Computed values

| Compound | Symmetry | Case | Theory | Remark | Result | experiment |
|---|---|---|---|---|---|---|
| monoclinic VNbO$_{4}$ | C2/m | (110) surface, film thickness 3.7 Å | GGA-PBEsol | - | net moment 0.33 μB per atom | - |
| monoclinic Ti$_{8}$ZnSb$_{2}$ | C2/m | (001) surface, film thickness 19.1 Å | r²SCAN | - | mean distance to the nearest neighbour 2.775 Å; distance between the film's outermost nuclei 18.16 Å; shortest distance between two atoms 2.713 Å | - |
| monoclinic Au$_{2}$Pd$_{3}$Sn$_{2}$ | C2/m | (001) surface, film thickness 6.5 Å | r²SCAN+SOC | - | work function 4.54 eV | - |
| monoclinic ordered Ga$_{0.8}$Al$_{0.2}$As | Cm | (010) surface, film thickness 8.1 Å | PBEsol+D3(BJ) | - | electron affinity 4.07 eV | - |
| A15 Zr3Au | Pm-3n | - | r²SCAN | - | lattice constant a 5.510 Å | a = 5.482 Å (A15) |
| cubic ordered Sr$_{0.75}$Ca$_{0.25}$O | Pm$\bar{3}$m | F substituting for O (F$_\text{O}$) (next to 6 Sr), 1 out of 16 | r²SCAN | doubtful | substitution energy 0.80 eV | - |
| YRhInGa4 | P4/mmm | - | HSE | - | density of states within about 0.4 eV of the Fermi level 0.240 states/eV per atom | - |
| TiSn3S5Se3 | P1 | neutral S vacancy (site 3 of 5), 24-atom cell, from the pure elements | r²SCAN+D3(BJ) | - | defect formation energy 1.96 eV | - |
| rhombohedral PtCu$_{3}$Al | R3m | - | GGA-PBEsol | - | density of states within about 0.4 eV of the Fermi level 0.392 states/eV per atom | - |
| PdTa2S4Te2 | C2/m | - | rev-vdW-DF2 | - | energy of formation -0.78 eV per atom | - |
| monoclinic LiAuS$_{2}$ | C2/m | (100) surface, film thickness 6.7 Å | AM05 | - | electron affinity 5.31 eV | - |
| tetragonal Ba$_{2}$Pd$_{4}$ZnAs$_{3}$ | P$\bar{4}$m2 | Cu substituting for Pd (Cu$_\text{Pd}$) (site 2 of 3), 1 out of 16 | r²SCAN | - | density of states within about 0.4 eV of the Fermi level 0.455 states/eV per atom | - |
| RuPt$_{3}$ | - | slab cut parallel to the (110) plane, t$_{film}$ ≈ 10 Å, surface ∥ parent {100}_cubic | HSE | - | calculated band gap 0.00 eV | - |
| hexagonal ordered Ba$_{0.75}$Ca$_{0.25}$ | P$\bar{6}$m2 | (11$\bar{2}$0) surface, film thickness 6.3 Å | HSE | - | calculated band gap 0.00 eV | - |
| tetragonal IrNi$_{2}$ | I4/mmm | Pt substituting for Ir (Pt$_\text{Ir}$), 20% Pt doping | HSE | doubtful | net spin moment of the cell 14.49 μB; largest spin moment on one atom 1.117 μB | - |
| Ir2AuZn4 | Cmmm | neutral Zn vacancy (11-fold site), 28-atom cell | LDA | - | density of states within about 0.4 eV of the Fermi level 0.376 states/eV per atom | - |
| hexagonal ScPt$_{2}$Zn$_{3}$ | P6/mmm | - | r²SCAN+SOC | - | density of states within about 0.4 eV of the Fermi level 0.464 states/eV per atom | - |
| tetragonal NaLiTe | P4/nmm | (100) surface, film thickness 11.2 Å | r²SCAN | - | ionization potential 4.82 eV | - |
| tetragonal RhPt$_{3}$ | I4/mmm | (100) surface, film thickness 5.8 Å | r²SCAN+SOC | - | work function 5.50 eV | - |
| Ca2In3 | Fdd2 | - | r²SCAN | - | lattice constant a 10.94 Å; lattice constant b 16.12 Å; lattice constant c 6.420 Å | - |
| rhombohedral Ba$_{2}$La$_{2}$NiTe$_{2}$O$_{12}$ | R$\bar{3}$ | neutral Ni interstitial (Ni$_\text{i}$), 38-atom supercell, referenced to the pure elements | r²SCAN+rVV10 | doubtful: it includes the strain energy of another functional's geometry | defect formation energy 3.52 eV | - |
| tetragonal Nb$_{2}$Cu | I4/mcm | (101) surface, film thickness 7.6 Å | GGA-PBEsol | - | work function 4.25 eV | - |
| hexagonal Ni$_{3}$Sn | P6$_{3}$/mmc | (10$\bar{1}$0) surface, film thickness 13.6 Å | HSE | - | work function 4.34 eV | - |
| RuPdZnGa | F-43m | - | SG4 | - | density of states within about 0.4 eV of the Fermi level 0.371 states/eV per atom | - |